First-principles data

compound  theory  result
*Al(C₂H₅)₃I + *TaI₄ → *Al(C₂H₅)₂I + *Ta(C₂H₅)I₄ on Al-terminated Al₃Ta(110)  rev-vdW-DF2  Al–C distance in the transition state, breaking bond 2.62 Å; TS C···Ta distance (bond formation) 3.19 Å; modulus of the imaginary harmonic frequency of the transition structure on a rigid slab 41 cm⁻¹; net adsorbate charge at the transition state from Bader analysis -2.23 e; ZPE(TS) − ZPE(reactant state) 0.02 eV
splitting of Al(C₂H₅)₂Cl* into Al(C₂H₅)Cl* + C₂H₅* on the mixed aluminum/scandium-terminated Al₃Sc(111) surface  rev-vdW-DF2  Al–C distance in the transition state, breaking bond 2.42 Å; modulus of the imaginary harmonic frequency of the transition structure on a rigid slab 143 cm⁻¹; net adsorbate charge at the transition state from Bader analysis -1.05 e; ZPE(TS) − ZPE(reactant state) -0.01 eV